Simulation summary

Within DFT (r2SCAN), the (110) face of fluorite-type NiSi2 (d_slab = 11.4 Å) is found to have an electron work function of 4.6 eV. When NiSi2 (Fm-3m) is measured, the work function is 5.03 eV.
trigonal ordered CoTa2.5Nb0.5S6 (P321, No. 150) was studied in LAK (remark: doubtful: it includes the strain energy of another functional's geometry), where its formation energy from the elements equals -1.1 eV atom⁻¹.
orthorhombic Ni1 Pd1 Si2 (Pmn21, No. 31) was studied in PET-OMat-S (machine-learned potential) (remark: without LO-TO splitting), where its highest-frequency Γ mode without LO–TO splitting equals 415 cm^-1.
Ni2AsBi (P-6m2) was studied in DFT (PBEsol), where its formation energy from the elements equals -0.1 eV atom⁻¹.
Within DFT (PBEsol), Ru_Mo in hexagonal Mo1 N2 V1 (P-6m2, No. 187) (1 out of 8) is found to have an a-axis length of 2.777 Å, a c lattice constant of 10.89 Å, an average distance from the dopant site to its 6 nearest neighbors of 2.167 Å and a ΔV_atom/V_atom of -0.185 %.
Within DFT (PBE), the (11-20) face of rhombohedral ordered In0.2Ga0.8P0.6As0.4 (R3m, No. 160) (d_slab = 6.0 Å) is found to have an ionisation energy of 5.2 eV.
Within DFT (PBEsol), the (001) face of C49-TiSi2 (d_slab = 8.9 Å) is found to have a surface energy γ of 1.8 J/m².
The (010) face of orthorhombic Co1 F4 Na1 (Cmmm, No. 65) (d_slab = 7.1 Å) was studied in DFT (PBEsol), where its total magnetic moment per atom equals 0.7 μB per atom.
Within WC, a neutral Sn-on-In antisite in PdInSn (P3m1) (27-atom cell) is found to have a DOS near EF (about ±0.4 eV) of 0.391 states/eV per atom.
The (010) surface of Ga3AlN4 (Cm) (8.0 Å film) was studied in HSE06@PBE, where its electron affinity equals 3.6 eV.
Within DFT (PBE), the (100) face of tetragonal O1 Zn1 (P42/mnm, No. 136) (d_slab = 5.5 Å) is found to have an ionisation energy of 5.4 eV. When O1 Zn1 (P63mc) is measured, the ionisation energy is 7.92 eV.
Within DFT (r2SCAN), Li_Ga in cubic Fe1 Ga1 (Pm-3m, No. 221) (1 out of 16) is found to have an a-axis length of 2.953 Å, an average distance from the dopant site to its 8 nearest neighbors of 2.667 Å and a ΔV_atom/V_atom of 1.708 %.